DFT results

Fe3Mn (Cmmm), Co dopant on a Mn site, 25% Co by TPSS (remark: doubtful) -> N(E) within ~0.4 eV of E_F 0.939 states/eV per atom, spin polarisation of the electronic states near the Fermi level 19.88 %, net spin magnetic moment per cell 31.56 Bohr magnetons, maximum site-projected spin moment 2.349 Bohr magnetons